Computed values

gaseous TiF4(NMe3), name: tetrafluoro(trimethylamine)titanium | r2SCAN-D4//ωB97X-D3(BJ) (remark: not checked against measurements) | vertical ionization energy: 10.19 eV | adiabatic ionization energy (the cation is in loosely held pieces): 8.26 eV | vertical electron affinity: 0.28 eV | adiabatic electron affinity: 0.64 eV | anion vertical detachment energy: 1.34 eV
gaseous Zr(MeCp)2, name: bis(methylcyclopentadienyl)zirconium | PBE0-D3(BJ)//ωB97X-D3(BJ) (remark: not checked against measurements) | vertical ionization energy: 5.16 eV | adiabatic ionization energy: 5.03 eV | vertical electron affinity: 0.34 eV | adiabatic electron affinity: 0.42 eV | anion vertical detachment energy: 0.37 eV
gaseous SeH(vinyl), name: hydrido(vinyl)selenium | ωB97M-V//ωB97X-D3(BJ) (remark: not checked against measurements) | vertical ionization energy: 8.62 eV | adiabatic ionization energy: 8.53 eV
gaseous NbF2Cl2, name: dichlorodifluoroniobium | CCSD(T)//ωB97X-D3(BJ) (remark: not checked against measurements) | vertical ionization energy: 8.36 eV | adiabatic ionization energy: 8.02 eV | vertical electron affinity: 1.26 eV
gaseous TiF3(NMe2), name: (dimethylamido)trifluorotitanium | ωB97M-V//ωB97X-D3(BJ) (remark: not checked against measurements) | vertical ionization energy: 9.44 eV | adiabatic ionization energy: 8.79 eV | vertical electron affinity: 0.36 eV | adiabatic electron affinity: 1.24 eV | anion vertical detachment energy: 1.94 eV
gaseous CaCl, name: calcium monochloride | CCSD(T)//ωB97X-D3(BJ) (remark: not checked against measurements) | vertical ionization energy: 6.06 eV | adiabatic ionization energy: 6.01 eV | vertical electron affinity: 1.23 eV | adiabatic electron affinity: 1.30 eV | anion vertical detachment energy: 1.32 eV
gaseous Al(allyl)2, name: bis(allyl)aluminium | B2GP-PLYP-D3(BJ)//ωB97X-D3(BJ) (remark: not checked against measurements) | vertical ionization energy: 6.62 eV | adiabatic ionization energy: 5.81 eV | vertical electron affinity: 0.88 eV | adiabatic electron affinity: 1.25 eV | anion vertical detachment energy: 1.52 eV
gaseous MnBr2, name: manganese dibromide | B2GP-PLYP-D3(BJ)//ωB97X-D3(BJ) (remark: not checked against measurements) | vertical ionization energy: 10.24 eV | adiabatic ionization energy: 10.32 eV
gaseous AsCl2(NCO), name: dichloro(isocyanato)arsine | B2GP-PLYP-D3(BJ)//ωB97X-D3(BJ) (remark: not checked against measurements) | vertical ionization energy: 10.98 eV | adiabatic ionization energy: 10.19 eV | vertical electron affinity: 0.05 eV | adiabatic electron affinity: 1.87 eV | anion vertical detachment energy: 3.74 eV
gaseous ScH(vinyl)2, name: hydridodivinylscandium | PBE0-D3(BJ)//ωB97X-D3(BJ) (remark: not checked against measurements) | vertical ionization energy: 8.90 eV | adiabatic ionization energy (the cation is rearranged): 5.57 eV | vertical electron affinity: 0.25 eV | adiabatic electron affinity (the anion is rearranged): 0.46 eV | anion vertical detachment energy (the anion is rearranged): 0.81 eV
gaseous W(CO)3(N2), name: tricarbonyl(dinitrogen)tungsten | ωB97M-V//ωB97X-D3(BJ) (remark: not checked against measurements; far from the other functionals) | vertical ionization energy: 7.75 eV | adiabatic ionization energy: 7.61 eV
gaseous MoO(NMe2)2, name: bis(dimethylamido)oxomolybdenum | ωB97M-V//ωB97X-D3(BJ) (remark: not checked against measurements) | vertical ionization energy: 6.39 eV | adiabatic ionization energy: 6.35 eV | adiabatic electron affinity: 0.73 eV | anion vertical detachment energy: 0.99 eV
gaseous H2O2, name: hydrogen peroxide | CCSD(T)//ωB97X-D3(BJ) | vertical ionization energy: 11.58 eV | adiabatic ionization energy: 10.59 eV
gaseous IrCp(NH3), name: ammine(cyclopentadienyl)iridium | B2GP-PLYP-D3(BJ)//ωB97X-D3(BJ) (remark: not checked against measurements) | vertical ionization energy: 5.69 eV | adiabatic ionization energy: 5.59 eV
gaseous TeH(SH), name: hydrido(sulfanyl)tellurium | PBE0-D3(BJ)//ωB97X-D3(BJ) (remark: not checked against measurements) | vertical ionization energy: 8.86 eV | adiabatic ionization energy: 8.34 eV | vertical electron affinity: 0.16 eV | adiabatic electron affinity: 1.11 eV | anion vertical detachment energy: 2.00 eV
gaseous RuClBr, name: bromochlororuthenium | CCSD(T)//ωB97X-D3(BJ) (remark: not checked against measurements) | vertical ionization energy: 9.77 eV | adiabatic ionization energy: 9.55 eV | vertical electron affinity: 2.66 eV | adiabatic electron affinity: 2.73 eV | anion vertical detachment energy: 2.78 eV